[r²SCAN] TaRuCu₂Pt₂ (space group #44) (remark: doubtful: the cell and its end members may not have kept one structure): enthalpy of mixing ΔH_mix from the F4̄3m end members TaRuCu₄ and TaRuPt₄ = -88.1 meV/atom